At the r2SCAN meta-GGA level, an O atom (bonded to 1 Ga and 3 Zn; 2.58 Å from the defect) at interstitial H (charge -1; as H on metal; nearest metals Zn at 1.8 Å, In at 2.0 Å, In at 2.4 Å, Ga at 2.7 Å and Ga at 2.7 Å) in a-InGaZnO₄ (cooling rate 3 K/ps) (remark: not checked against measurements; a learned potential made the glass; usually not the lowest form at this charge; without the cell's charged background, about 0.2 eV higher per unit of positive charge; with the core hole its sign may differ) shows an initial-state O 1s binding-energy shift (relative to its element's mean in the defect-free film) of 0.21 eV and an initial-state O 1s binding-energy shift (relative to the same atom without the defect) of -0.21 eV.